crystal  space group  method  excess of the least direct gap over the band gap by HSE06 with spin-orbit coupling [eV]  narrowing of HSE06's band gap by spin-orbit coupling [eV]
PdSiS₃  Pbam  HSE06 with spin-orbit coupling  0.22  0.00
ZnIn₂As₂Te  Imm2  HSE06 with spin-orbit coupling  0.00  0.18
Tl₇InO₁₂  R3̄  HSE06 with spin-orbit coupling  0.04  0.02
LiTl2CuSiTe4  Cm  HSE06 with spin-orbit coupling  0.00  0.34